{"formula": "TiNbMoGa", "sg": "P4mm, No. 99", "case": "Ga-site Ge, sublattice concentration 1/8", "xc": "HSE", "substitution energy [eV]": -0.13}
{"formula": "stannite Cu2HgGeS4", "sg": "I-42m, No. 121", "case": "S-site Se, sublattice concentration 1/16", "xc": "HSE", "substitution energy [eV]": 0.15}
{"formula": "CaFe2Si2", "sg": "I4/mmm, No. 139", "case": "Si-site Al, sublattice concentration 1/10", "xc": "HSE", "remark": "doubtful: it includes the strain energy of another functional's geometry", "substitution energy [eV]": 0.88}
{"formula": "β-MgMoO4", "sg": "C2/m, No. 12", "case": "Mg-site Na (site 1 of 2), sublattice concentration 1/8", "xc": "GGA-PBEsol", "substitution energy [eV]": 4.33}
{"formula": "YZr4Ru5", "sg": "P4/mmm", "case": "Hf substituting for Y, 1 in 4", "xc": "r²SCAN", "substitution energy [eV]": -0.61}
{"formula": "S", "sg": "P3_2, No. 145", "case": "Mg substitutional (site 1 of 2), sublattice concentration 1/27", "xc": "r²SCAN+D3(BJ)-ATM", "substitution energy [eV]": -1.29}
{"formula": "W2B", "sg": "I4/mcm, No. 140", "case": "W-site Ga, sublattice concentration 1/16", "xc": "MACE-MPA-0 (machine-learned potential)", "substitution energy [eV]": 1.02}
{"formula": "Pt3Ni5", "sg": "C2/m", "case": "Fe substituting for Ni (next to 9 Ni and 3 Pt), 1 in 15", "xc": "r²SCAN+rVV10", "remark": "doubtful: it includes the strain energy of another functional's geometry", "substitution energy [eV]": -0.50}